Simulation summary

Si:Bi (Fd-3m, [Bi] = 9.2×10²⁰ cm⁻³, 1.85% of Si sites) (periodically doped with neutral impurities, r2SCAN cell parameters from before doping, excluding SOC) was studied in HSE06 on r2SCAN geometries (remark: not checked against measurements), where its shift of the valence band edge on doping (aligned at the host's cores) equals -0.016 eV, its spectral weight kept by the valence band edge equals 98 %, its share of the valence band edge on Bi equals 4.9 %, its shift of the conduction band edge on doping (aligned at the host's cores) equals -0.106 eV, its spectral weight kept by the conduction band edge equals 93 % and its share of the conduction band edge on Bi equals 5.5 %. Within RPBE//rev-vdW-DF2, atomic Br adsorbed on Al/Sc-terminated Al3Sc(111) precovered with 13.8 Al per nm² (1.16 nm² cell) (remark: the same calculation in rev-vdW-DF2 missed its lab check on clean surfaces) is found to have an adsorption energy (negative if bound) of -2.71 eV and a change in adsorption energy from the clean surface (positive if weaker) of 0.32 eV. a free-standing (011) slab of monoclinic (P21/c) Hf0.5Zr0.5O2 with 5 cation layers (interleaved Hf and Zr atomic planes, adsorbate-free) was studied in r2SCAN+rVV10 (remark: not checked against measurements), where its surface stress along the cell's 5.11 Å edge (positive if tensile) equals -0.32 N/m, its surface stress perpendicular to the cell's 5.11 Å edge (positive if tensile) equals 3.72 N/m and its magnitude of the shear surface stress along the cell's 5.11 Å edge equals 0.02 N/m. The reaction B-O + HCl → B-Cl + H-O of one molecule with one B-O bond in Si28B6P4O75 model of BPSG with three B and two P for every 14 Si (one reaction site chosen for a low transition state: 1.37 Å bond, attacked B 3-fold coordinated by O, leaving O linked to 1 B and 1 Si at 127° from the bond) was studied in r2SCAN+rVV10 (remark: this method missed its lab check on reaction energies; the glass is a bond-switching model; the attacked bond doesn't fully break), where its reaction energy (from the free gas and the empty glass, negative if favourable) equals 0.04 eV. a pair of neutral Y and Nb atoms in vacuum (lowest-energy electronic solution found, classical scattering integral over the repulsive part of the pair potential, energy as E_CM) was studied in scalar-relativistic CCSD(T) (remark: not checked against measurements; less sure, as one determinant describes the pair poorly), where its momentum-transfer cross section (at 100 eV) equals 4.79 Å², its momentum-transfer cross section (at 300 eV) equals 3.08 Å², its momentum-transfer cross section (at 1000 eV) equals 1.68 Å² and its momentum-transfer cross section (at 3000 eV) equals 0.868 Å². Within LAK on r2SCAN geometries, an O atom (bonded to 1 In and 2 Ga; 3.64 Å from the defect) at interstitial H (charge -1; as a hydroxyl; nearest metals In at 2.4 Å, In at 2.5 Å, Zn at 2.6 Å, Zn at 2.8 Å and Ga at 3.1 Å) in amorphous InGaZnO4 of low density (5.24 g/cm³) (remark: such values missed their lab check; a learned potential made the glass; metals trap two of the electrons, and in HSE06 such forms are almost never as stable as charge +1; includes a lasting rearrangement of the glass) is found to have a quadrupole coupling C_Q of ¹⁷O of 5.12 MHz. Within hybrid DFT (HSE06), Si_2O≡Si dangling bond near the interface in Si(001)/SiO2/HfO2 (0.5 Å into the Si from interface 4, the lower (001) face of Si against SiO2, total charge 0, reaction: Si-H + H2S → Si-SH + H2) (remark: one path at one site in one model; not checked against measurements) is found to have a forward barrier of 1.67 eV. the gas-phase reaction In(OtBu)3 + H2S → In(OtBu)2(SH) + tBuOH was studied in ωB97M-V//PBE0-D3(BJ) (remark: not checked against measurements), where its reaction enthalpy at 298 K equals -52.5 kJ/mol, its Gibbs energy of reaction at 298 K and 1 bar equals -64 kJ/mol, its Gibbs energy of reaction at 500 K and 1 bar equals -75 kJ/mol and its Gibbs energy of reaction at 700 K and 1 bar equals -86 kJ/mol. Within HISS, the oxygen vacancy near the interface of nitridation-treated SiO2 on the polar surfaces of 4H-SiC (3.0 Å into the amorphous SiO2 from interface 1, the Si face, (0001), of 4H-SiC against nitrided SiO2, at a site bonded to 2 Si, Fermi level at the VBM of 4H-SiC, against O2 molecules) (remark: one site in one model; not checked against measurements) is found to have a formation energy (charge +1) of 4.02 eV and a formation energy (charge 0) of 4.86 eV. A Cl atom (bonded to Hf of the surface) of reacted HCl (split into Cl (on Hf) and H (on O)) on hydroxylated m-HfO2(-111) slab with 2.3 singly coordinated and 2.3 bridge-bonded OH groups per nm² of surface (adsorbed at an areal density of 0.76/nm²) was studied in r2SCAN ΔSCF on r2SCAN+rVV10 geometries (remark: its lab check passed, but had no case like this; other products may be lower), where its core-level Cl 2p3/2 binding energy (from the vacuum level of the adsorbate-free surface, calibrated to one measured line) equals 202.86 eV. gaseous TiCl(NH3) (name: amminechlorotitanium) was studied in binary-encounter-Bethe (BEB) theory on Hartree-Fock orbitals with an ωB97M-V threshold (remark: not checked against measurements; Hartree-Fock's electronic state may differ from DFT's; a ground state's spin is unsure), where its total electron-impact ionization cross section at 8 eV equals 0.621 Å², its total electron-impact ionization cross section at 10 eV equals 1.18 Å², its total electron-impact ionization cross section at 12 eV equals 2.10 Å², its total electron-impact ionization cross section at 15 eV equals 3.76 Å², its total electron-impact ionization cross section at 20 eV equals 5.95 Å² and its total electron-impact ionization cross section at 30 eV equals 8.74 Å². an adlayer of NH3 on Mo/N-terminated β-Mo2N(001) (1.08 nm² cell) was studied in harmonic free energies on optB88-vdW//rev-vdW-DF2 (remark: not checked against measurements; rough, and ignores reactions), where its equilibrium coverage (200 °C, under 10 Pa of NH3) equals 0.9 per nm², its equilibrium coverage (300 °C, under 10 Pa of NH3) equals 0.0 per nm² and its equilibrium coverage (400 °C, under 10 Pa of NH3) equals 0.0 per nm². the gas-phase dissociative ionization e⁻ + Ir(C5Me5)(CO)2 → Ir(CO)2 + C5Me5⁺ + 2 e⁻ was studied in PBE0-D3(BJ)//ωB97X-D3(BJ) (remark: not checked against measurements), where its thermochemical threshold energy at 0 K equals 10.84 eV. Within DFT (PBEsol), the Σ3 (44-5)/(-2-27) asymmetric tilt grain boundary about [1-10] in NiAl (CsCl structure) (remark: not checked against measurements) is found to have a grain boundary energy of 0.535 J/m². a zero-bias MIM junction of FE Hf0.5Zr0.5O2(111) (Pca2_1) with Ru(0001) on both sides (6 cation planes thick, ordered alloy, hcp Ru strained to fit the film, abrupt single-domain model, polarization counted from cubic fluorite, with Nb in place of all the outermost cations and 1/2 O added for each outermost cation at its top interface, polarized toward the top interface) was studied in r2SCAN+rVV10 (remark: not checked against measurements; the film became distorted at an interface), where its out-of-plane electric field in the film (negative if it opposes the polarization) equals -1.0 MV/cm. Within binary-encounter-Bethe (BEB) theory on Hartree-Fock orbitals with an ωB97M-V threshold, gaseous ZrClBr2 (name: dibromochlorozirconium) (remark: not checked against measurements; Hartree-Fock's electronic state may differ from DFT's) is found to have a total electron-impact ionization cross section at 8 eV of 0.00227 Å², a total electron-impact ionization cross section at 10 eV of 0.232 Å², a total electron-impact ionization cross section at 12 eV of 0.486 Å², a total electron-impact ionization cross section at 15 eV of 2.74 Å², a total electron-impact ionization cross section at 20 eV of 6.72 Å² and a total electron-impact ionization cross section at 30 eV of 11.2 Å².